We ran transition-state theory on r²SCAN+rVV10 on the reaction Si2H6(g) + H* → SiH3* + SiH4(g) (exchange with a surface group; the two bonds swap partners) at a surface Ge atom next to Ge on H-terminated Si(001)-(2×1) (2.36 nm² surface cell) (remark: not checked against measurements) and found that its log10 of the gas-surface reaction rate in s⁻¹ per free site at a reactant gas pressure of 1 Torr and 400 °C is -11.7, its log10 of the gas-surface reaction rate in s⁻¹ per free site at a reactant gas pressure of 1 Torr and 600 °C is -8.2, its log10 of the gas-surface reaction rate in s⁻¹ per free site at a reactant gas pressure of 1 Torr and 800 °C is -6.0, its log10 of the gas-surface reaction rate in s⁻¹ per free site at a reactant gas pressure of 1 Torr and 1000 °C is -4.5, its log10 k_ads→TS (k in s⁻¹) at 400 °C is -3.2 and its log10 k_ads→TS (k in s⁻¹) at 600 °C is 0.6.
When the etch step (*O)(*Si)(*SiCl)SiCl + HCl(g) → (*Si)(*SiCl)SiCl2···*OH (HCl adding across the Si-O back bond; O inserted in one of its back bonds) on Si(100)-(2×1):Cl with one Cl per dimer atom (1.18 nm² surface cell) is calculated with transition-state theory on HSE06-D3(BJ)//r²SCAN+rVV10 with a ωB97M-V cluster correction (remark: r2SCAN+rVV10 missed its lab check on barriers), the log₁₀[r(1 Torr, 25 °C)/s⁻¹] for reaction from the gas phase (r per free site) is -18.9, the log₁₀[r(1 Torr, 250 °C)/s⁻¹] for reaction from the gas phase (r per free site) is -9.7, the log₁₀[r(1 Torr, 600 °C)/s⁻¹] for reaction from the gas phase (r per free site) is -4.7 and the log10 of the elementary-step rate constant in s⁻¹ from the adsorbed state at T = 25 °C is -12.4.
When the etch step (*O)SiF3 + CH2F2(g) → *OCH2F + SiF4(g) (CH2F2 breaking the last Si-O back bond; once the site has reacted with 2 HF) on amorphous SiO2 slab terminated with OH at an areal density of 4.1 nm⁻² (Si site, reactant r(Si-F) = 1.56, 1.57, 1.57 Å and r(Si-O) = 1.60 Å, rupture of the 1.60 Å bond, A_cell = 1.45 nm²) is calculated with transition-state theory on HSE06-D3(BJ)//r²SCAN+rVV10 with a ωB97M-V cluster correction (remark: r2SCAN+rVV10 missed its lab check on barriers; one patch of a glass that a learned potential made; one site of one small amorphous model; the surface is metastable, as it has a lower form), the log₁₀[r(1 Torr, 25 °C)/s⁻¹] for reaction from the gas phase (r per free site) is -29.7, the log₁₀[r(1 Torr, 250 °C)/s⁻¹] for reaction from the gas phase (r per free site) is -16.5, the log₁₀[r(1 Torr, 600 °C)/s⁻¹] for reaction from the gas phase (r per free site) is -9.2, the log10 of the elementary-step rate constant in s⁻¹ from the adsorbed state at T = 25 °C is -23.5, the log10 of the elementary-step rate constant in s⁻¹ from the adsorbed state at T = 250 °C is -8.6 and the log10 of the elementary-step rate constant in s⁻¹ from the adsorbed state at T = 600 °C is -0.6.